Al4PAsSb2 (#160), neutral vacant Al site (Va_Al) (next to 1 P and 3 Sb), 32-atom cell; PBEsol; calculated energy gap between occupied and unoccupied states 0.000 eV
ZrSiS (#129), As substituting for Si (As_Si), 1 in 8; r2SCAN; calculated energy gap between occupied and unoccupied states 0.000 eV
Mo3WS2Te6 (#156), Bi substituting for Te (Bi_Te) (site 5 of 6), 1 in 18; rev-vdW-DF2; calculated energy gap between occupied and unoccupied states 0.000 eV
hexagonal GaTe (#194), Lu substituting for Te (Lu_Te), 6.25% Lu; PBEsol+D3(BJ); calculated energy gap between occupied and unoccupied states 0.000 eV